{"compound": "Ag7F12Zn", "space_group": "R-3", "method": "r²SCAN", "magnetisation [T]": 0.086, "spin polarisation at Fermi level [%]": -96}